Calculated properties

At the r2SCAN+rVV10 level, a free-standing (110) slab of tetragonal (P42/nmc) Hf0.5Zr0.5O2 with 6 cation layers (orientation referred to a 3.6 × 3.6 × 5.2 Å cell, alternate Hf and Zr planes, 1 replacements of 3 O by 2 N on each surface per 26 Å² cell) (remark: not checked against measurements; it may have no barrier to the lower form; only metastable) shows a surface energy (mean of both faces, relative to the crystal and free NH3 and H2O at 0 K) of 5.40 J/m2, an energy above the lowest structure found for this film of 130 meV per cation and a magnitude of the difference between its faces' vacuum levels of 1.64 eV.
At the ωB97M-V/SMD//B3LYP-D4 level, the aqueous-phase peroxyacetic acid oxidation of the Si-H bond in a SiH(GeH3)(OH)-H cluster representing SiGe (with 3 extra water molecules treated explicitly, 1 mol L⁻¹ etchant, oxidation via a multistep mechanism) (remark: this method missed its lab check) shows a Gibbs energy barrier at 25 °C (largest rise from the reactants or any minimum reached first) of 105.9 kJ/mol, a log10 of the Eyring rate per bond in s⁻¹ (25 °C, 1 mol/L of etchant) of -5.8 and a log10 of the second-order Eyring rate constant per bond in L mol⁻¹ s⁻¹ (25 °C, dilute limit) of -5.8.
At the PBEsol level, strontium and zirconium co-doped GaN, rocksalt phase, at 4.17% and 4.17% of the cation sites, respectively (0 GPa, Ga44Sr2Zr2N48 quasirandom supercell, single configuration) (remark: not checked against measurements) shows a lattice constant a of 4.293 Å.
According to HSE06, V_O+S near the SiO2/4H-SiC polar-face interfaces (a-SiO2, 0.9 Å from interface 1 with the Si-terminated (0001) face of 4H-SiC) (remark: one site in one model; shallow levels aren't counted) has a stable charge across the gap of 4H-SiC of 0.00 e.
According to r2SCAN+rVV10, the reaction Si-O + HBr → Si-Br + H-O of one molecule with one Si-O bond in amorphous Si36F8O68 representing fluorosilicate glass (SiOF) with 7 at.% F (TS structure for a 1.62 Å scissile bond chosen as representative, where the attacked silicon has 4 O ligands and the leaving oxygen binds 2 Si at 142° to the bond) (remark: the glass is a bond-switching model; the highest of 2 saddles) has an imaginary wavenumber with the rest of the glass held still of 110 cm-1, a distance from the attacked Si to the leaving O of 1.76 Å, a distance from the attacked Si to the molecule's Br of 2.74 Å, a distance from the molecule's Br to the transferred H of 1.83 Å and a distance from the leaving O to the transferred H of 1.13 Å.
According to TASK, V_Ge near the SiO2/Ge(001) interface (0.8 Å into the Ge from interface 1, at a site bonded to 2 Ge + 2 O) (remark: one site in one model; shallow levels aren't counted; the defect moves or rebonds away from this site; includes a wider rearrangement of the stack; the carrier is trapped on other atoms nearby) has a stable charge with the Fermi level at the VBM of Ge of 0.00 e and a stable charge with the Fermi level at the CBM of Ge of -3 e.
According to HSE06 on r2SCAN geometries, an O atom (bonded to 2 In and 1 Ga at 1.83 to 2.20 Å) in non-crystalline In-Ga oxide of metal composition In:Ga = 2:1 (quenched sample no. 3, free of defects) (remark: such values missed their lab check; a learned potential made the glass; the sign means little, as η is near 1) has a quadrupole coupling C_Q of ¹⁷O of -4.59 MHz.
According to HSE06, a nearest-neighbor Ge_Al–Ge_Al pair in wurtzite AlN (P63mc, hexagonal) (charge -1, spin 1/2, about Cs symmetry, nucleus: N with 3 Al at 1.87 to 1.91 Å and 1 Ge at 2.01 Å, 2.01 Å from the atom with the most spin, mean of 2 alike) (remark: this charge is never the stable one) has a principal ¹⁴N hyperfine value (smallest in size) of 58.6 MHz, a principal ¹⁴N hyperfine value (middle in size) of 58.8 MHz, a principal ¹⁴N hyperfine value (largest in size) of 72.6 MHz and a core-polarization part of the isotropic ¹⁴N hyperfine coupling of -3.57 MHz.
According to r2SCAN+rVV10 on rescaled rev-vdW-DF2 geometries, Si/Ti-terminated TiSi(210) with one Ti atom 5.1 Å below the surface replaced by Ru (b < c < a setting) (remark: the same calculation in rev-vdW-DF2 missed its lab check on pure metals) has a substitution energy (Ru taken from solid Ru, Ti returned to solid Ti) of 1.42 eV.
According to HSE06 on r2SCAN+rVV10 geometries, a bilayer of GaSe-type Ga2SSe (Se-Ga-Ga-S from the bottom) on HfS2 in AbC BaaB stacking (sites labeled bottom to top, uppercase for anions and lowercase for cations, strained to the same lattice parameter) (remark: not checked against measurements) has a valence band maximum relative to the vacuum above (at 0.21 of the way from Γ to K) of -6.610 eV, a share of the valence band maximum on layer 1 from the bottom of 8 %, a share of the valence band maximum on layer 2 from the bottom of 92 %, a conduction band minimum relative to the vacuum above (at M) of -5.155 eV, a share of the conduction band minimum on layer 1 from the bottom of 100 % and a share of the conduction band minimum on layer 2 from the bottom of 0.00 %.
At the PBEsol on HSE06 geometries level, a nearest-neighbor La_Al–C_O pair in α-Al2O3 (charge +1, spin 1/2, about C1 symmetry, nucleus: O with 4 Al at 1.83 to 1.97 Å, 2.6 Å from the atom with the most spin) (remark: this charge is never the stable one) shows an isotropic ¹⁷O hyperfine coupling a of -20.6 MHz, an axial ¹⁷O hyperfine coupling b (A∥ = a + 2b) of -7.35 MHz, a quadrupole coupling eQVzz/h of ¹⁷O of 2.39 MHz and a net spin on the atom (in its Voronoi cell) of 0.047 electrons.
At the binary-encounter-Bethe (BEB) theory on G0W0 levels//ωB97X-D3(BJ) level, gaseous AlHMe (name: hydrido(methyl)aluminium) (remark: not checked against measurements) shows an electron energy at the peak of the ionization cross section of 57 eV.